Relaxed structures from a DFT study of these cases:
- a 2-atom Al cluster on bare CoSi2(111), ending in a Si-Co-Si trilayer
- a single Al adatom on bare CoSi2(111), ending in a Si-Co-Si trilayer
- a 3-atom Al cluster on bare CoSi2(111), ending in a Si-Co-Si trilayer
- a 4-atom Al cluster on bare CoSi2(111), ending in a Si-Co-Si trilayer
- a 5-atom Al cluster on bare CoSi2(111), ending in a Si-Co-Si trilayer
- a 6-atom Al cluster on bare CoSi2(111), ending in a Si-Co-Si trilayer

They can include metastable forms and reference structures, such as a clean host or a free molecule. Learned potentials proposed many of the starting structures, and made any amorphous part.

A slab (Al4Co27Si54), relaxed in RPBE with the first 27 atoms held:
85
Lattice="11.2586 0 0 -5.6293 9.7502 0 0 0 26.1" pbc="T T F"
Si 0 0 2
Si 3.753 0 2
Si 7.506 0 2
Si -1.876 3.25 2
Si 1.876 3.25 2
Si 5.629 3.25 2
Si -3.753 6.5 2
Si 0 6.5 2
Si 3.753 6.5 2
Co 0 2.167 2.766
Co 3.753 2.167 2.766
Co 7.506 2.167 2.766
Co -1.876 5.417 2.766
Co 1.876 5.417 2.766
Co 5.629 5.417 2.766
Co -3.753 8.667 2.766
Co 0 8.667 2.766
Co 3.753 8.667 2.766
Si 1.876 1.083 3.532
Si 5.629 1.083 3.532
Si 9.382 1.083 3.532
Si 0 4.333 3.532
Si 3.753 4.333 3.532
Si 7.506 4.333 3.532
Si -1.876 7.584 3.532
Si 1.876 7.584 3.532
Si 5.629 7.584 3.532
Si 0.016 2.176 5.053
Si 3.737 2.176 5.053
Si 7.506 2.16 5.059
Si -1.871 5.413 5.053
Si 1.876 5.398 5.053
Si 5.623 5.413 5.053
Si -3.753 8.673 5.053
Si 0.005 8.67 5.06
Si 3.747 8.67 5.06
Co 5.606 1.097 5.924
Co 9.405 1.097 5.924
Co 7.506 4.329 5.915
Co -1.873 7.586 5.915
Co 1.876 7.556 5.924
Co 5.625 7.586 5.915
Co 1.876 1.081 5.961
Co -0.002 4.334 5.962
Co 3.755 4.334 5.961
Si 7.506 0 6.698
Si -3.753 6.5 6.734
Si 0.005 0.002 6.776
Si 3.748 0.002 6.776
Si -1.873 3.253 6.776
Si 1.876 3.25 6.785
Si 5.626 3.253 6.776
Si -0.001 6.495 6.776
Si 3.754 6.495 6.776
Si 5.594 1.104 8.243
Si 9.417 1.104 8.243
Si 7.506 4.337 8.177
Si 1.876 7.543 8.243
Si -1.88 7.582 8.177
Si 5.633 7.582 8.177
Si 1.876 1.081 8.295
Si -0.002 4.335 8.295
Si 3.755 4.335 8.295
Co 7.506 0 8.992
Co 1.876 3.25 9.14
Co 5.687 3.251 9.212
Co 9.325 3.251 9.212
Co -3.753 6.5 9.153
Co -0.03 6.549 9.212
Co 3.782 6.549 9.212
Co -1.849 9.7 9.212
Co 5.602 9.7 9.212
Si 7.506 2.01 9.755
Si 0 2.167 9.815
Si 3.752 2.167 9.815
Si -1.834 5.392 9.753
Si 1.876 5.416 9.815
Si 5.586 5.392 9.753
Si -3.753 8.716 9.753
Si 0.135 8.745 9.755
Si 3.618 8.745 9.755
Al 7.506 4.148 11.009
Al -1.716 7.676 11.009
Al 5.469 7.676 11.009
Al -3.753 6.5 12.099

A slab (Al4Co27Si54), relaxed in RPBE with the first 27 atoms held:
85
Lattice="11.2586 0 0 -5.6293 9.7502 0 0 0 26.1" pbc="T T F"
Si 0 0 2
Si 3.753 0 2
Si 7.506 0 2
Si -1.876 3.25 2
Si 1.876 3.25 2
Si 5.629 3.25 2
Si -3.753 6.5 2
Si 0 6.5 2
Si 3.753 6.5 2
Co 0 2.167 2.766
Co 3.753 2.167 2.766
Co 7.506 2.167 2.766
Co -1.876 5.417 2.766
Co 1.876 5.417 2.766
Co 5.629 5.417 2.766
Co -3.753 8.667 2.766
Co 0 8.667 2.766
Co 3.753 8.667 2.766
Si 1.876 1.083 3.532
Si 5.629 1.083 3.532
Si 9.382 1.083 3.532
Si 0 4.333 3.532
Si 3.753 4.333 3.532
Si 7.506 4.333 3.532
Si -1.876 7.584 3.532
Si 1.876 7.584 3.532
Si 5.629 7.584 3.532
Si -0.005 2.169 5.061
Si 3.757 2.17 5.061
Si 7.506 2.172 5.052
Si -1.882 5.414 5.052
Si 1.876 5.418 5.067
Si 5.634 5.414 5.052
Si -3.753 8.661 5.061
Si 0.001 8.666 5.067
Si 3.751 8.666 5.067
Co 1.876 1.083 5.905
Co 5.636 1.089 5.923
Co 9.375 1.089 5.923
Co -0.008 4.337 5.923
Co 3.761 4.337 5.923
Co 7.506 4.333 5.939
Co -1.878 7.575 5.923
Co 5.63 7.575 5.923
Co 1.876 7.583 5.975
Si 1.876 3.254 6.746
Si -1.873 9.748 6.746
Si 5.626 9.748 6.746
Si 7.506 0.004 6.79
Si -1.876 3.25 6.789
Si 5.629 3.25 6.789
Si -3.753 6.5 6.789
Si -0.004 6.498 6.79
Si 3.756 6.498 6.79
Si 1.876 1.083 8.231
Si 5.647 1.103 8.251
Si 9.364 1.103 8.252
Si -0.026 4.339 8.251
Si 3.779 4.339 8.252
Si 7.506 4.333 8.264
Si -1.885 7.558 8.251
Si 1.876 7.583 8.317
Si 5.637 7.558 8.252
Co 1.876 3.26 9.081
Co -1.867 9.745 9.081
Co 5.62 9.745 9.081
Co 7.506 0.043 9.194
Co -1.877 3.251 9.162
Co 5.63 3.251 9.162
Co -3.753 6.499 9.162
Co -0.037 6.479 9.193
Co 3.79 6.479 9.195
Si 0.019 2.156 9.767
Si 3.734 2.156 9.767
Si 1.876 5.356 9.807
Si -3.753 8.689 9.767
Si -0.053 8.697 9.807
Si 3.805 8.697 9.808
Si 7.506 2.213 9.885
Si -1.916 5.394 9.885
Si 5.669 5.394 9.884
Al 0.438 6.753 11.556
Al 3.312 6.754 11.557
Al 1.876 9.242 11.557
Al 1.874 7.582 13.554

A slab (Al5Co27Si54), relaxed in r2SCAN+rVV10 with the first 27 atoms held:
86
Lattice="11.2586 0 0 -5.6293 9.7502 0 0 0 26.1" pbc="T T F"
Si 0 0 2
Si 3.753 0 2
Si 7.506 0 2
Si -1.876 3.25 2
Si 1.876 3.25 2
Si 5.629 3.25 2
Si -3.753 6.5 2
Si 0 6.5 2
Si 3.753 6.5 2
Co 0 2.167 2.766
Co 3.753 2.167 2.766
Co 7.506 2.167 2.766
Co -1.876 5.417 2.766
Co 1.876 5.417 2.766
Co 5.629 5.417 2.766
Co -3.753 8.667 2.766
Co 0 8.667 2.766
Co 3.753 8.667 2.766
Si 1.876 1.083 3.532
Si 5.629 1.083 3.532
Si 9.382 1.083 3.532
Si 0 4.333 3.532
Si 3.753 4.333 3.532
Si 7.506 4.333 3.532
Si -1.876 7.584 3.532
Si 1.876 7.584 3.532
Si 5.629 7.584 3.532
Si 0.003 2.149 5.034
Si 3.738 2.168 5.035
Si 7.52 2.166 5.035
Si -1.868 5.421 5.037
Si 1.876 5.422 5.025
Si 5.626 5.422 5.022
Si -3.77 8.676 5.029
Si 0.011 8.656 5.033
Si 3.753 8.67 5.019
Co 5.627 1.08 5.812
Co 0.012 4.317 5.838
Co 3.744 4.346 5.846
Co -1.894 7.603 5.84
Co 5.61 7.585 5.847
Co 1.87 1.08 5.899
Co 9.385 1.071 5.879
Co 7.505 4.348 5.851
Co 1.896 7.585 5.874
Si 3.751 0.007 6.641
Si 7.502 0.003 6.633
Si -1.876 3.25 6.609
Si 1.874 3.253 6.649
Si 5.628 3.255 6.583
Si -0.016 6.499 6.575
Si 3.744 6.498 6.65
Si 7.495 6.514 6.62
Si 11.25 0 6.657
Si 5.651 1.083 8.014
Si 0.01 4.302 8.106
Si 3.772 4.346 8.066
Si 7.521 4.349 8.107
Si -1.898 7.599 8.106
Si 1.897 7.576 8.142
Si 5.597 7.572 8.057
Si 1.866 1.079 8.175
Si 9.392 1.055 8.16
Co 5.617 3.199 8.92
Co -1.863 3.255 8.925
Co -0.049 6.476 8.851
Co 3.846 0.028 9.032
Co 7.432 0.017 9.024
Co 1.901 3.284 9.035
Co 7.471 6.556 8.969
Co 3.784 6.454 9.129
Co 5.628 9.692 9.053
Si 3.712 2.148 9.527
Si 7.589 2.201 9.548
Si -1.89 5.426 9.519
Si 1.724 5.496 9.55
Si -0.001 8.511 9.534
Si -0.009 2.175 9.571
Si 5.719 5.323 9.565
Si -3.631 8.726 9.575
Si 3.648 8.705 9.598
Al 5.658 0.928 10.722
Al 5.679 7.694 10.704
Al 3.452 4.318 10.793
Al 6.1 3.353 11.44
Al 5.265 5.655 12.168

A slab (Al5Co27Si54), relaxed in r2SCAN+rVV10 with the first 27 atoms held:
86
Lattice="11.2586 0 0 -5.6293 9.7502 0 0 0 26.1" pbc="T T F"
Si 0 0 2
Si 3.753 0 2
Si 7.506 0 2
Si -1.876 3.25 2
Si 1.876 3.25 2
Si 5.629 3.25 2
Si -3.753 6.5 2
Si 0 6.5 2
Si 3.753 6.5 2
Co 0 2.167 2.766
Co 3.753 2.167 2.766
Co 7.506 2.167 2.766
Co -1.876 5.417 2.766
Co 1.876 5.417 2.766
Co 5.629 5.417 2.766
Co -3.753 8.667 2.766
Co 0 8.667 2.766
Co 3.753 8.667 2.766
Si 1.876 1.083 3.532
Si 5.629 1.083 3.532
Si 9.382 1.083 3.532
Si 0 4.333 3.532
Si 3.753 4.333 3.532
Si 7.506 4.333 3.532
Si -1.876 7.584 3.532
Si 1.876 7.584 3.532
Si 5.629 7.584 3.532
Si -0.015 2.172 5.029
Si 3.752 2.151 5.027
Si 7.519 2.171 5.03
Si -1.88 5.419 5.015
Si 1.874 5.411 5.018
Si 5.644 5.405 5.025
Si -3.733 8.67 5.024
Si -0.013 8.662 5.022
Si 3.751 8.677 5.028
Co 5.641 1.077 5.849
Co 3.752 4.319 5.839
Co 1.863 7.58 5.846
Co 5.647 7.589 5.813
Co 1.858 1.087 5.859
Co 9.38 1.083 5.901
Co -0.011 4.348 5.856
Co 7.525 4.337 5.876
Co -1.872 7.569 5.884
Si 3.749 0.009 6.628
Si 5.64 3.246 6.626
Si 1.87 3.252 6.635
Si 3.765 6.493 6.584
Si 7.5 0 6.665
Si -1.876 3.253 6.677
Si -3.748 6.494 6.668
Si -0.004 6.506 6.669
Si -5.627 9.747 6.671
Si 5.651 7.573 8.019
Si 1.861 1.114 8.142
Si 5.656 1.084 8.13
Si 3.762 4.288 8.094
Si -0.006 4.36 8.078
Si 1.869 7.583 8.063
Si 9.37 1.084 8.178
Si 7.528 4.332 8.162
Si -1.873 7.584 8.166
Co 3.741 0.07 8.914
Co 5.64 3.223 8.93
Co 3.808 6.526 8.881
Co 1.813 3.275 9.007
Co 1.853 9.698 9.046
Co -1.821 3.279 9.052
Co 0.036 6.495 9.124
Co 7.452 6.544 9.058
Co 5.651 9.662 9.062
Si 1.975 5.455 9.482
Si 3.739 8.693 9.533
Si -0.018 2.051 9.58
Si 7.505 2.167 9.588
Si 5.62 5.315 9.559
Si -1.958 5.475 9.622
Si -3.632 8.731 9.587
Si -0.141 8.746 9.593
Si 3.759 2.186 9.669
Al 5.719 7.561 10.734
Al -0.066 4.295 10.828
Al 1.72 7.738 10.832
Al 2.481 3.783 11.359
Al 3.65 6.172 11.549

A slab (Al5Co27Si54), relaxed in r2SCAN+rVV10 with the first 27 atoms held:
86
Lattice="11.2586 0 0 -5.6293 9.7502 0 0 0 26.1" pbc="T T F"
Si 0 0 2
Si 3.753 0 2
Si 7.506 0 2
Si -1.876 3.25 2
Si 1.876 3.25 2
Si 5.629 3.25 2
Si -3.753 6.5 2
Si 0 6.5 2
Si 3.753 6.5 2
Co 0 2.167 2.766
Co 3.753 2.167 2.766
Co 7.506 2.167 2.766
Co -1.876 5.417 2.766
Co 1.876 5.417 2.766
Co 5.629 5.417 2.766
Co -3.753 8.667 2.766
Co 0 8.667 2.766
Co 3.753 8.667 2.766
Si 1.876 1.083 3.532
Si 5.629 1.083 3.532
Si 9.382 1.083 3.532
Si 0 4.333 3.532
Si 3.753 4.333 3.532
Si 7.506 4.333 3.532
Si -1.876 7.584 3.532
Si 1.876 7.584 3.532
Si 5.629 7.584 3.532
Si -0.008 2.157 5.035
Si 3.766 2.168 5.029
Si 7.503 2.163 5.021
Si -1.879 5.412 5.026
Si 1.878 5.41 5.033
Si 5.633 5.409 5.024
Si -3.755 8.656 5.028
Si -0.003 8.672 5.025
Si 3.757 8.671 5.023
Co 1.881 1.078 5.824
Co -1.877 7.579 5.85
Co 1.884 7.589 5.831
Co 5.641 1.083 5.872
Co 9.37 1.078 5.871
Co -0.004 4.326 5.873
Co 3.761 4.34 5.862
Co 7.506 4.327 5.853
Co 5.621 7.572 5.851
Si 1.882 3.243 6.637
Si -0.006 6.497 6.638
Si 7.506 6.493 6.641
Si -5.625 9.746 6.625
Si 3.755 0 6.652
Si 7.503 0.003 6.677
Si 9.375 3.249 6.657
Si 5.637 3.252 6.671
Si 3.756 6.496 6.657
Si 1.853 7.588 8.037
Si 1.903 1.078 8.088
Si 3.78 4.32 8.138
Si 7.505 4.319 8.135
Si -1.871 7.588 8.127
Si 5.63 7.57 8.133
Si 5.641 1.081 8.155
Si 9.348 1.084 8.154
Si -0.024 4.319 8.154
Co 0.032 0.022 8.915
Co -3.747 6.491 8.937
Co 3.727 0.015 8.967
Co 1.918 3.2 8.966
Co 5.637 3.249 8.991
Co 9.352 3.232 9.014
Co 0.029 6.538 8.984
Co 3.694 6.527 9.014
Co 1.88 9.679 9.07
Si 1.897 5.337 9.537
Si 0.005 2.116 9.602
Si 7.48 2.146 9.636
Si 5.632 5.429 9.571
Si -1.897 5.467 9.64
Si -3.755 8.652 9.57
Si -0.106 8.728 9.61
Si 3.88 8.72 9.57
Si 3.791 2.15 9.652
Al 1.928 7.633 10.697
Al 1.501 3.41 11.291
Al -1.429 3.505 11.316
Al 0.069 5.903 11.424
Al 0.082 4.041 13.276

A slab (Al5Co27Si54), relaxed in RPBE with the first 27 atoms held:
86
Lattice="11.2586 0 0 -5.6293 9.7502 0 0 0 26.1" pbc="T T F"
Si 0 0 2
Si 3.753 0 2
Si 7.506 0 2
Si -1.876 3.25 2
Si 1.876 3.25 2
Si 5.629 3.25 2
Si -3.753 6.5 2
Si 0 6.5 2
Si 3.753 6.5 2
Co 0 2.167 2.766
Co 3.753 2.167 2.766
Co 7.506 2.167 2.766
Co -1.876 5.417 2.766
Co 1.876 5.417 2.766
Co 5.629 5.417 2.766
Co -3.753 8.667 2.766
Co 0 8.667 2.766
Co 3.753 8.667 2.766
Si 1.876 1.083 3.532
Si 5.629 1.083 3.532
Si 9.382 1.083 3.532
Si 0 4.333 3.532
Si 3.753 4.333 3.532
Si 7.506 4.333 3.532
Si -1.876 7.584 3.532
Si 1.876 7.584 3.532
Si 5.629 7.584 3.532
Si -1.879 5.422 5.044
Si 1.875 5.412 5.049
Si -0.016 2.174 5.058
Si 3.753 2.152 5.058
Si 7.52 2.173 5.057
Si 5.641 5.406 5.056
Si -3.733 8.674 5.054
Si -0.013 8.661 5.052
Si 3.751 8.676 5.061
Co 1.856 1.09 5.932
Co 5.645 1.076 5.914
Co -0.012 4.349 5.935
Co 3.751 4.318 5.916
Co 1.862 7.58 5.924
Co 5.65 7.59 5.883
Co 9.381 1.086 5.986
Co 7.526 4.338 5.956
Co -1.874 7.573 5.966
Si 3.749 0.017 6.738
Si 5.64 3.245 6.74
Si 1.868 3.255 6.75
Si 3.767 6.493 6.698
Si -1.874 3.255 6.793
Si -3.749 6.495 6.781
Si -0.005 6.507 6.781
Si -5.627 9.746 6.782
Si 1.872 9.747 6.772
Si 5.65 7.576 8.133
Si 5.661 1.083 8.227
Si 3.756 4.291 8.218
Si -0.005 4.365 8.204
Si 1.873 7.578 8.188
Si 1.853 1.118 8.254
Si 9.373 1.085 8.306
Si 7.522 4.337 8.286
Si -1.876 7.588 8.29
Co 3.816 6.533 9.043
Co 3.742 0.095 9.069
Co 5.634 3.21 9.086
Co -1.819 3.287 9.218
Co 1.809 3.266 9.175
Co 7.437 6.553 9.23
Co 1.842 9.699 9.205
Co 5.66 9.651 9.229
Co 0.037 6.497 9.296
Si 1.987 5.443 9.698
Si 3.732 8.701 9.736
Si -0.02 2.042 9.785
Si 7.508 2.17 9.782
Si 5.613 5.293 9.773
Si -1.968 5.486 9.818
Si -3.612 8.739 9.791
Si -0.154 8.751 9.779
Si 3.76 2.196 9.894
Al 5.719 7.561 10.962
Al -0.076 4.302 11.075
Al 1.714 7.737 11.061
Al 2.456 3.742 11.623
Al 3.657 6.153 11.789

A slab (Al5Co27Si54), relaxed in RPBE with the first 27 atoms held:
86
Lattice="11.2586 0 0 -5.6293 9.7502 0 0 0 26.1" pbc="T T F"
Si 0 0 2
Si 3.753 0 2
Si 7.506 0 2
Si -1.876 3.25 2
Si 1.876 3.25 2
Si 5.629 3.25 2
Si -3.753 6.5 2
Si 0 6.5 2
Si 3.753 6.5 2
Co 0 2.167 2.766
Co 3.753 2.167 2.766
Co 7.506 2.167 2.766
Co -1.876 5.417 2.766
Co 1.876 5.417 2.766
Co 5.629 5.417 2.766
Co -3.753 8.667 2.766
Co 0 8.667 2.766
Co 3.753 8.667 2.766
Si 1.876 1.083 3.532
Si 5.629 1.083 3.532
Si 9.382 1.083 3.532
Si 0 4.333 3.532
Si 3.753 4.333 3.532
Si 7.506 4.333 3.532
Si -1.876 7.584 3.532
Si 1.876 7.584 3.532
Si 5.629 7.584 3.532
Si 7.503 2.163 5.049
Si -0.01 2.159 5.066
Si 3.764 2.17 5.059
Si -1.878 5.413 5.061
Si 1.875 5.409 5.068
Si 5.633 5.411 5.055
Si -3.757 8.658 5.056
Si -0.003 8.673 5.056
Si 3.755 8.674 5.054
Co 1.881 1.081 5.888
Co 5.639 1.087 5.947
Co 3.759 4.339 5.942
Co 7.508 4.324 5.927
Co -1.876 7.583 5.922
Co 1.881 7.588 5.905
Co 5.62 7.575 5.923
Co 9.368 1.083 5.952
Co -0.006 4.324 5.962
Si -5.625 9.749 6.746
Si 3.753 0.003 6.763
Si 7.503 0.001 6.79
Si 1.881 3.243 6.764
Si 5.635 3.255 6.79
Si 9.374 3.25 6.791
Si -0.006 6.498 6.762
Si 3.754 6.499 6.772
Si 7.506 6.493 6.757
Si 1.894 1.079 8.186
Si -1.874 7.591 8.245
Si 1.857 7.591 8.166
Si 5.628 7.57 8.25
Si 5.64 1.08 8.276
Si 9.349 1.087 8.283
Si -0.02 4.327 8.299
Si 3.768 4.327 8.269
Si 7.51 4.322 8.257
Co 0.043 0.023 9.084
Co 3.71 0.029 9.13
Co 1.915 3.18 9.144
Co -3.744 6.487 9.1
Co 9.351 3.24 9.213
Co 5.639 3.253 9.156
Co 0.029 6.547 9.151
Co 3.689 6.536 9.183
Co 1.88 9.675 9.241
Si -0.002 2.109 9.822
Si 7.47 2.134 9.847
Si 1.892 5.335 9.769
Si 5.627 5.44 9.775
Si -3.757 8.636 9.783
Si -0.117 8.739 9.807
Si 3.891 8.726 9.786
Si 3.811 2.154 9.875
Si -1.889 5.485 9.875
Al 1.938 7.665 10.998
Al 1.487 3.422 11.526
Al -1.43 3.498 11.568
Al 0.105 5.933 11.707
Al 0.067 4.005 13.6

A slab (Al6Co27Si54), relaxed in r2SCAN+rVV10 with the first 27 atoms held:
87
Lattice="11.2586 0 0 -5.6293 9.7502 0 0 0 26.1" pbc="T T F"
Si 0 0 2
Si 3.753 0 2
Si 7.506 0 2
Si -1.876 3.25 2
Si 1.876 3.25 2
Si 5.629 3.25 2
Si -3.753 6.5 2
Si 0 6.5 2
Si 3.753 6.5 2
Co 0 2.167 2.766
Co 3.753 2.167 2.766
Co 7.506 2.167 2.766
Co -1.876 5.417 2.766
Co 1.876 5.417 2.766
Co 5.629 5.417 2.766
Co -3.753 8.667 2.766
Co 0 8.667 2.766
Co 3.753 8.667 2.766
Si 1.876 1.083 3.532
Si 5.629 1.083 3.532
Si 9.382 1.083 3.532
Si 0 4.333 3.532
Si 3.753 4.333 3.532
Si 7.506 4.333 3.532
Si -1.876 7.584 3.532
Si 1.876 7.584 3.532
Si 5.629 7.584 3.532
Si -0.008 2.169 5.03
Si 3.758 2.161 5.021
Si 7.509 2.155 5.029
Si -1.863 5.429 5.021
Si 1.873 5.415 5.021
Si 5.633 5.421 5.021
Si -3.745 8.65 5.022
Si -0.015 8.668 5.022
Si 3.763 8.672 5.03
Co 1.876 1.068 5.816
Co 3.755 4.332 5.841
Co 7.521 4.338 5.816
Co 1.867 7.592 5.816
Co 5.621 1.076 5.884
Co 9.384 1.082 5.884
Co 0.001 4.343 5.883
Co -1.875 7.582 5.9
Co 5.641 7.578 5.884
Si 1.882 3.244 6.62
Si 5.634 3.256 6.621
Si 3.747 6.499 6.621
Si 7.503 0.002 6.659
Si -1.87 3.251 6.658
Si -3.748 6.496 6.67
Si 0.003 6.504 6.67
Si -1.88 9.748 6.67
Si 5.63 9.744 6.659
Si 1.872 1.068 8.018
Si 7.524 4.332 8.018
Si 1.87 7.595 8.018
Si 3.755 4.332 8.1
Si 5.623 1.086 8.159
Si 9.385 1.082 8.154
Si 0.01 4.337 8.159
Si -1.874 7.582 8.184
Si 5.632 7.572 8.159
Co 0.071 0.027 9.05
Co 1.872 3.155 8.953
Co 5.716 3.291 8.954
Co 9.325 3.294 9.05
Co 3.675 6.551 8.954
Co 1.868 9.674 9.049
Co 3.67 0.049 9.059
Co 7.505 6.4 9.058
Co 0.088 6.547 9.057
Si 7.515 2.065 9.553
Si -0.089 2.209 9.555
Si 3.879 2.233 9.636
Si 1.873 5.273 9.638
Si -1.761 5.479 9.605
Si 5.509 5.491 9.638
Si -3.753 8.535 9.605
Si -0.111 8.733 9.607
Si 3.838 8.723 9.554
Al 1.861 1.026 10.742
Al 7.565 4.344 10.741
Al 1.839 7.626 10.74
Al 2.452 3.418 11.46
Al 5.197 3.66 11.46
Al 3.615 5.918 11.462

A slab (Al6Co27Si54), relaxed in r2SCAN+rVV10 with the first 27 atoms held:
87
Lattice="11.2586 0 0 -5.6293 9.7502 0 0 0 26.1" pbc="T T F"
Si 0 0 2
Si 3.753 0 2
Si 7.506 0 2
Si -1.876 3.25 2
Si 1.876 3.25 2
Si 5.629 3.25 2
Si -3.753 6.5 2
Si 0 6.5 2
Si 3.753 6.5 2
Co 0 2.167 2.766
Co 3.753 2.167 2.766
Co 7.506 2.167 2.766
Co -1.876 5.417 2.766
Co 1.876 5.417 2.766
Co 5.629 5.417 2.766
Co -3.753 8.667 2.766
Co 0 8.667 2.766
Co 3.753 8.667 2.766
Si 1.876 1.083 3.532
Si 5.629 1.083 3.532
Si 9.382 1.083 3.532
Si 0 4.333 3.532
Si 3.753 4.333 3.532
Si 7.506 4.333 3.532
Si -1.876 7.584 3.532
Si 1.876 7.584 3.532
Si 5.629 7.584 3.532
Si 0.017 2.159 5.028
Si 3.759 2.163 5.021
Si 7.488 2.162 5.026
Si -1.875 5.416 5.023
Si 1.891 5.406 5.028
Si 5.614 5.404 5.019
Si -3.75 8.686 5.02
Si -0.005 8.684 5.026
Si 3.765 8.66 5.028
Co 9.379 1.084 5.825
Co 0.012 4.326 5.849
Co 7.492 4.334 5.84
Co -1.884 7.595 5.84
Co 1.874 7.586 5.825
Co 5.651 7.571 5.84
Co 1.894 1.093 5.896
Co 5.621 1.088 5.902
Co 3.753 4.313 5.896
Si 7.506 0 6.624
Si 9.383 3.242 6.609
Si 0.007 6.503 6.61
Si 3.755 6.501 6.614
Si 5.63 9.748 6.615
Si 3.757 0.005 6.689
Si 1.881 3.247 6.685
Si 5.627 3.244 6.688
Si -3.751 6.499 6.652
Si 7.493 4.331 8.046
Si -1.881 7.596 8.047
Si 9.37 1.085 8.085
Si 0.016 4.324 8.085
Si 1.869 7.593 8.085
Si 5.652 7.57 8.108
Si 1.906 1.095 8.186
Si 5.613 1.093 8.194
Si 3.757 4.301 8.186
Co 9.359 3.251 8.937
Co -0.012 6.519 8.938
Co 3.75 6.526 8.901
Co 1.899 9.737 8.937
Co 5.606 9.74 8.901
Co 1.83 3.277 9.113
Co 5.686 3.274 9.091
Co -3.721 6.481 9.062
Co -1.869 9.689 9.091
Si -1.812 5.379 9.442
Si 3.773 8.655 9.515
Si -0.037 2.05 9.577
Si 3.758 2.164 9.624
Si 1.96 5.507 9.576
Si 5.534 5.509 9.591
Si -3.881 8.703 9.591
Si 7.529 2.048 9.662
Si 0.114 8.706 9.662
Al 7.413 4.367 10.682
Al -1.952 7.647 10.682
Al 0.429 4.086 10.963
Al 9.409 2.627 11.447
Al 0.553 6.789 11.447
Al -1.653 5.288 12.063

A slab (Al6Co27Si54), relaxed in RPBE with the first 27 atoms held:
87
Lattice="11.2586 0 0 -5.6293 9.7502 0 0 0 26.1" pbc="T T F"
Si 0 0 2
Si 3.753 0 2
Si 7.506 0 2
Si -1.876 3.25 2
Si 1.876 3.25 2
Si 5.629 3.25 2
Si -3.753 6.5 2
Si 0 6.5 2
Si 3.753 6.5 2
Co 0 2.167 2.766
Co 3.753 2.167 2.766
Co 7.506 2.167 2.766
Co -1.876 5.417 2.766
Co 1.876 5.417 2.766
Co 5.629 5.417 2.766
Co -3.753 8.667 2.766
Co 0 8.667 2.766
Co 3.753 8.667 2.766
Si 1.876 1.083 3.532
Si 5.629 1.083 3.532
Si 9.382 1.083 3.532
Si 0 4.333 3.532
Si 3.753 4.333 3.532
Si 7.506 4.333 3.532
Si -1.876 7.584 3.532
Si 1.876 7.584 3.532
Si 5.629 7.584 3.532
Si -0.008 2.171 5.06
Si 3.755 2.164 5.052
Si 7.505 2.158 5.06
Si -1.86 5.43 5.052
Si 1.873 5.416 5.052
Si 5.63 5.421 5.052
Si -3.75 8.646 5.052
Si -0.02 8.674 5.052
Si 3.761 8.671 5.06
Co 1.874 1.064 5.88
Co 3.753 4.333 5.923
Co 7.524 4.341 5.88
Co 1.86 7.596 5.88
Co 5.619 1.083 5.967
Co 9.382 1.083 5.966
Co 0.004 4.343 5.967
Co -1.877 7.584 5.994
Co 5.635 7.575 5.967
Si 1.886 3.237 6.743
Si 5.635 3.265 6.744
Si 3.737 6.498 6.743
Si 3.747 0.003 6.786
Si 7.498 0.004 6.765
Si -1.869 3.254 6.764
Si 0.005 6.504 6.786
Si 7.506 6.494 6.786
Si 5.629 9.742 6.765
Si 1.867 1.066 8.125
Si 7.525 4.334 8.125
Si 1.866 7.6 8.124
Si 3.753 4.334 8.242
Si 5.613 1.099 8.287
Si 9.382 1.083 8.283
Si 0.02 4.34 8.286
Si -1.877 7.584 8.322
Si 5.624 7.563 8.287
Co 1.882 3.136 9.119
Co 5.725 3.313 9.121
Co 3.651 6.552 9.12
Co 0.082 0.026 9.213
Co 3.653 0.064 9.242
Co 9.318 3.307 9.213
Co 7.5 6.381 9.242
Co 0.105 6.555 9.242
Co 1.858 9.666 9.213
Si 7.509 2.057 9.75
Si -0.097 2.219 9.749
Si 3.846 8.725 9.75
Si -1.743 5.489 9.811
Si -3.758 8.515 9.811
Si -0.129 8.747 9.812
Si 3.9 2.253 9.876
Si 1.877 5.245 9.877
Si 5.481 5.502 9.876
Al 1.849 1.03 10.968
Al 7.566 4.336 10.969
Al 1.844 7.634 10.968
Al 2.432 3.418 11.768
Al 5.206 3.649 11.767
Al 3.62 5.935 11.768
